Computed values

DFT-r2SCAN predicts that an In atom (bonded to 5 O; to 6 O without the defect; 2.56 Å from the defect) at an O vacancy (charge 0; the missing O was bonded to 3 In and 1 Ga; nearest metals In at 1.5 Å, Ga at 1.8 Å, In at 2.6 Å, In at 2.7 Å and Ga at 3.2 Å) in underdense amorphous InGaZnO4 of density 5.53 g/cm³ (remark: not checked against measurements; a learned potential made the glass; includes a lasting rearrangement of the glass; with the core hole its sign may differ) has a ΔEB(In 1s, initial state) with respect to the pristine-film In average of 0.25 eV and an initial-state In 1s core-level binding energy shift relative to the same atom in the defect-free structure of 0.22 eV. DFT-r2SCAN gives an O atom (bonded to 2 In and 2 Zn at 1.94 to 2.22 Å) in amorphous multicomponent oxide with In, Ga and Zn cations in a mole ratio of 4:2:3 (defect-free, quenched sample 3) (remark: such values missed their lab check; a learned potential made the glass) a ¹⁷O NMR quadrupolar coupling parameter C_Q of -1.60 MHz and a quadrupole asymmetry parameter η of 0.65. B2GP-PLYP-D3(BJ)//ωB97X-D3(BJ) gives the gas-phase dissociative ionization e⁻ + HfCpH2 → HfCpH + H⁺ + 2 e⁻ (remark: not checked against measurements; a ground state's spin is unsure; a structure keeps a stray imaginary mode) a 0 K thermochemical threshold energy of 16.67 eV. ωB97M(2) with measured sublimation enthalpies gives the reaction Ru(chd)(CO)3(g) → Ru(s) + C6H6(g) + 3 CO(g) + H2(g) (chd: 1,3-cyclohexadiene) (remark: the same calculation in ωB97M-V missed its lab check) a reaction enthalpy at 298 K of 2.01 eV. LDA on r²SCAN+rVV10 geometries gives N in place of O at the 180° domain wall on (100) in polar orthorhombic (Pca21) HfO2 (with the tetragonal pattern reversed and the polar layers in register, charge -1, defect at (0.25, 0.25, 0.25) of the non-polar parent's cell, 4-fold O site, one defect per 51 Å² of wall, wall moving with oxygen crossing the cation plane) (remark: not checked against measurements) an energy barrier for moving the defect-free domain wall over the same wall area of 0.124 eV. r²SCAN + transition-state theory predicts that interstitial hydrogen in amorphous indium gallium zinc oxide (In:Ga:Zn = 1:2:1) (mean over samples) (remark: a learned potential made the glass; the activation energy is too high, to judge by measurements) has a log₁₀ D_eff (cm² s⁻¹) at 100 °C, accounting for trapping in charge state -1, with the Fermi level at the conduction-band minimum of -19.0, a log₁₀ D_eff (cm² s⁻¹) at 200 °C, accounting for trapping in charge state -1, with the Fermi level at the conduction-band minimum of -15.3, a log₁₀ D_eff (cm² s⁻¹) at 300 °C, accounting for trapping in charge state -1, with the Fermi level at the conduction-band minimum of -12.9 and a log₁₀ D_eff (cm² s⁻¹) at 400 °C, accounting for trapping in charge state -1, with the Fermi level at the conduction-band minimum of -11.2. HSE06-D3(BJ)//r²SCAN+rVV10 predicts that the ligand transfer F* + BCl3 → Cl* + BFCl2, which hands Cl to a top Zr atom (originally bonded to 5 F and 3 O; already with 2 Cl in place of as many F) on fluorinated monoclinic ZrO2(-111) surface at a F coverage of 18.0 nm⁻² (1.33 nm² cell) (remark: r2SCAN+rVV10 missed its lab check on barriers; a surface atom is also pulled from its site; the starting surface has a lower form; the surface is metastable, as it has a lower form) has an activation barrier relative to the adsorbed state of 0.91 eV, a transition-state energy relative to the separated reactants of 0.33 eV, a transition-state energy relative to the adsorbed products of 0.69 eV and a highest overall barrier between any state and a later state, with the desorption step counted of 0.91 eV. PBE0-D3(BJ) on r²SCAN+rVV10 geometries predicts that the reaction Si-N + H2S → Si-SH + H-N of one molecule with one Si-N bond in hydrogenated amorphous silicon nitride (SiN:H) with 20% H (modelled as Si44N62H26) (mean over 3 typical bonds) (remark: the same calculation in r2SCAN+rVV10 missed its lab check on reaction energies; the glass is a bond-switching model; many such bonds gave no path; at some sites the attacked bond doesn't fully break; at some sites it includes a lasting rearrangement of the glass) has a reaction energy ΔE referenced to the isolated molecule and the bare glass, negative if favorable of 1.72 eV. rev-vdW-DF2 gives the fragmentation of adsorbed Ta(CH3)2Cl into Ta(CH3)Cl and CH3 adspecies on Al-terminated Al3Ta(110) (remark: this method missed its lab check; the saddle is mainly another motion than the bond's breaking) a reaction barrier measured from the adsorbed reactant of 0.57 eV. rev-vdW-DF2 gives H atom adsorbed on Ir(111) at a NH precoverage of 7.8 nm⁻² (1.03 nm² cell) a Bader charge on the adsorbate (net) of -0.13 e, an adsorbate-induced work function change of 0.11 eV and an upper end of the adsorbate's harmonic vibrational spectrum of 2046 cm-1. harmonic transition-state theory on optB88-vdW//rev-vdW-DF2 predicts that the reaction RhCp(CO)2* → Rh(CO)2* + (Cp)* on Rh(111) precovered with 10.2 O per nm² (1.57 nm² cell) (remark: the same calculation in rev-vdW-DF2 missed its lab check on clean surfaces' barriers; the barrier may be far too high, as the path may not begin at the reactant's lowest pose; DFT didn't follow the whole path; may be too fast, as any rise to the separated fragments isn't counted) has a decadic logarithm of the forward rate coefficient in s⁻¹ at 200 °C of -15.8, a decadic logarithm of the forward rate coefficient in s⁻¹ at 300 °C of -10.8, a decadic logarithm of the forward rate coefficient in s⁻¹ at 400 °C of -7.4 and a decadic logarithm of the reactive sticking coefficient at 300 °C in the absence of blocking by the layer of -10.1. r²SCAN+rVV10//rev-vdW-DF2 predicts that O2 adsorbed on the Si-terminated (112) surface of tetragonal MoSi2 (remark: the same calculation in rev-vdW-DF2 missed its lab check; the surface itself rearranges; some starts fell apart, so it may be short-lived) has an adsorption energy E_ads (negative = bound) of -2.31 eV and a formation energy ΔEf with respect to gaseous H2O and H2 of 2.66 eV. a collision-limit estimate on r²SCAN-D4//PBE0-D3(BJ) gives the gas-phase reaction Ni(CO)3(OH2) → Ni(CO)3 + H2O (remark: not checked against measurements) a maximum possible log10 k∞ at 200 °C, k∞ in s⁻¹ of 12.1 and a maximum possible log10 k∞ at 300 °C, k∞ in s⁻¹ of 12.8. DFT (LDA) gives monolayer SnSe in the SnS structure (at +4% biaxial strain, uniform polarization reversal at fixed lattice) (remark: not checked against measurements) a switching barrier Eb of 5.53 meV per 4-atom cell. harmonic transition-state theory on r²SCAN+rVV10//rev-vdW-DF2 predicts that SiH2Cl2* → SiH2Cl* + Cl* on Ni(111) (remark: the same calculation in rev-vdW-DF2 missed its lab check on barriers; it probably has a faster way to split; only an estimate, as no saddle converged; a reactant or product has no intact minimum) has a log10 of the reverse rate constant in s⁻¹ at 300 °C, per site at unit coverages of -7.9. r²SCAN + Landauer transport gives C substituting for Si at the Σ3 (112)[1-10] symmetric tilt grain boundary in fluorite CoSi2 (0.96 solute atoms per nm²) (remark: this method missed its lab check on pure metals' clean boundaries; may not be converged) a ΔRA relative to the clean boundary of 0.15 fΩ m², an area-normalized resistance of 1.86 fΩ m², a ⟨R⟩, average electron reflection probability of 60.1 % and a Landauer conductance per unit area of 0.3233 ×10¹⁵ S/m². r²SCAN on r²SCAN+rVV10 geometries predicts that a C atom (bonded to 3 H and C, and to Mo of the surface) of intact adsorbed acetylacetone (enol) on clean Mo(110) surface (coverage 0.89 per nm²) has a Q_Bader of C (ground state) of -0.06 e, a Q_Bader of C (final state, incl. core-hole charge) of -1.14 e and an extra electrons in the adsorbate's Bader volumes with the core hole relative to the ground state (overestimate of charge transfer) of 0.64. r²SCAN on HSE06 geometries predicts that a H interstitial defect next to F substituting for O in HfZrO4 (Pc, No. 7) (polar orthorhombic phase, Hf and Zr in alternate (001) planes, charge +1, spin 1/2, on the O site with 1 Hf and 2 Zr at a mean 2.11 Å, about C1 symmetry, nucleus: Zr with 6 O at 2.10 to 2.40 Å and 1 F at 2.20 Å, with the most spin) (remark: not checked against measurements; this charge is never the stable one) has a quadrupolar coupling constant of ⁹¹Zr of 20.1 MHz. r²SCAN+rVV10 on rev-vdW-DF2 geometries predicts that an ordered monolayer of the phosphonic acid C8H19O3P (R-PO(OH)2 → RPO3* + H2, R = octyl) on unfunctionalized TiN(100) (3.74 molecules per nm², 1 per cell) (remark: this kind of calculation missed its lab check; such changes were mostly too negative) has a work-function modification Δϕ due to the coating of 0.87 eV. rev-vdW-DF2 gives an ordered monolayer of the phosphonic acid C6H7O3P (R-PO(OH)2 → RPO3H* + H*, R = phenyl, H* on a surface anion) on unfunctionalized Cu2O(111) (4.84 molecules per nm², 3 per cell) (remark: a non-stoichiometric surface may be more stable; not every molecule is bonded to the surface; protons moved, so the layer isn't quite the equation's product; includes a rearrangement of the surface) an average number of bonds anchoring the adsorbate to the surface of 0.67 per molecule and a mean bond length between adsorbate O and surface Cu of 1.89 angstrom. DFT-HSE06 gives interstitial hydrogen in amorphous indium gallium zinc oxide (In:Ga:Zn = 2:1:2) (mean over sites) (remark: a learned potential made the glass; not checked against measurements; only 4 of 28 sites gave a value; in r2SCAN it would probably ionise first at some sites; a larger cell would probably lower r2SCAN's barrier at most sites) a minimum barrier for a single hop converting M–H to hydroxyl, q = -1 of 1.59 eV. DD-r²SCAN + one-dimensional multiphonon theory with HSE06 coupling predicts that Sc on Ga's site next to a vacancy of N in wurtzite GaN (P63mc) (net spin 1 μB at charge +2 and 0 μB at charge +1) (remark: such values missed their lab check badly, and real capture can be far faster) has a direct MPE hole capture cross section at 300 K (initial charge +1) of 7.3e-17 cm². DFT-r2SCAN gives the 21 Ga atoms in amorphous In-Ga-Zn oxide (In:Ga:Zn = 1:3:6) (defect-free, quenched sample 1) (remark: not checked against measurements; a learned potential made the glass) an initial-state Ga 1s XPS shift (std. dev. over atoms) of 0.25 eV, a lowest initial-state Ga 1s BE shift relative to the site average of -0.49 eV and a maximum ΔEB(Ga 1s) (initial-state, relative to the atoms' mean) of 0.51 eV. rev-vdW-DF2//r²SCAN+rVV10 predicts that the reaction HfCl4 → HfCl3* + Cl* on amorphous Al2O3 with 7.2 OH per nm² (1.11 nm² cell) (remark: r2SCAN+rVV10 missed its lab check on barriers; one patch of a glass that a learned potential made; other bonds change too; the slab has a lower form) has a transition-state energy relative to the separated reactants of -2.03 eV. DD-PBE0 predicts that the F_O defect in a-In-Ga-O (In/Ga = 1/1) (at an O site originally bonded to Ga at 1.83 Å, In at 2.09 Å, In at 2.10 Å) (remark: a learned potential made the glass; not checked against measurements; one site in one model) has an energy of the oxygen vacancy filling reaction with half a molecule of F2 (defect charge 0 unfilled and +1 filled, Fermi level at the conduction band minimum, negative if favoured) of -4.14 eV and an energy of the oxygen vacancy filling reaction with half a molecule of F2 (defect charge +2 unfilled and +1 filled, Fermi level at the conduction band minimum, negative if favoured) of -4.30 eV. r²SCAN+rVV10 predicts that a 180° ferroelectric domain wall lying in the (11-20) plane of wurtzite AlN (the armchair inversion boundary, at +4% biaxial strain across the polar axis) (remark: not checked against measurements; small changes of the gap are unreliable) has a calculated E_gap (of a single domain, on the supercell's k-mesh) of 4.06 eV, a calculated E_gap (with the walls, on the supercell's k-mesh) of 3.95 eV, a ΔEv (relative to single domain) of 0.07 eV and a conduction band minimum relative to that of a single domain of -0.03 eV. HSE06-D3(BJ)//r²SCAN+rVV10 gives the reaction ZnCl2(THF)* + THF(g) → ZnCl2(THF)2* at a top Zn atom (originally bonded to 3 O) on bare (10-10) face of hexagonal wurtzite ZnO (1.34 nm² cell) (remark: not checked against measurements; a state may be metastable) an energy of reaction for ligand uptake of -0.73 eV. r²SCAN+rVV10 gives the reaction O-Si(nPr)Cl2* + H2O → O-SiCl2(OH)* + C3H8 (co-reactant's ligand exchange; following O-H* + Si(nPr)Cl3 → O-Si(nPr)Cl2* + HCl; the grafted Si is bonded to one O of the surface) on α-cristobalite SiO2(101) terminated by 4.9 non-geminal single silanol groups per nm² (1.63 nm² cell) an interatomic distance of the newly created Si-O bond in the reaction product of 1.59 angstrom. HISS predicts that Al on Si's site in beta-Si3N4 (P63/m) (net spin 1 μB at charge 0 and 0 μB at charge -1) (remark: such values missed their lab check) has a free-to-bound emission linewidth at 0 K (electron capture in charge state 0) of 0.70 eV. transition-state theory on rev-vdW-DF2//r²SCAN+rVV10 predicts that the reaction HfI4 → HfI4* (between the inhibitors) at a full inhibitor layer of (dimethylamino)trimethylsilane (bound by SiMe3(NMe2) + H* → SiC3H9* + C2H7N; 2.5 per nm²), less one molecule per cell, on amorphous HfO2 with 6.7 OH per nm² (1.19 nm² cell, gas at 10 Pa) (remark: not checked against measurements; a higher saddle may lie on the way; a lower path may exist; from a constrained structure, not a true saddle; one patch of a glass that a learned potential made; the top may be a constrained point on the way into the layer; with estimated vibrations) has a log10[k(250 °C)/s⁻¹] for the adsorbed precursor state reacting of 7.0. optB88-vdW//r²SCAN+rVV10 predicts that the reaction Hf(OiPr)4 → Hf(OiPr)3* + OiPr* (Hf(OiPr)4 = tetraisopropoxohafnium) at a full inhibitor layer of acetic acid (bound by AcOH → C2H3O2* + ½ H2; 7.4 per nm²), less one molecule per cell, on clean W(110) surface (1.48 nm² cell) (remark: not checked against measurements; the inhibitors move aside, over an unknown barrier) has an adsorbed-product state energy with respect to the isolated reactants of 1.30 eV. PBEsol + Boltzmann transport predicts that L10 TiAl(111) with a flat, clean surface (111 Å² surface cell) (remark: the same calculation in r2SCAN missed its lab check on pure metals) has a diffuse scattering fraction 1 - p (0 for specular scattering) of 0.845, a resistivity increase due to surface scattering times film thickness, per surface, for thick films, averaged over the direction of current flow of 15.00 μΩ cm nm, a (ρ_film − ρ0)·t/2 for a thick film with two identical surfaces, j ∥ [1-10] of 12.77 μΩ cm nm, a (ρ_film − ρ0)·t/2 for a thick film with two identical surfaces, j ∥ [11-2] of 17.23 μΩ cm nm, a 1 - p, unrelaxed (0 for a specular surface) of 0.821 and a resistivity increase due to surface scattering times film thickness, per surface, for thick films with specularity set to zero of 17.76 μΩ cm nm.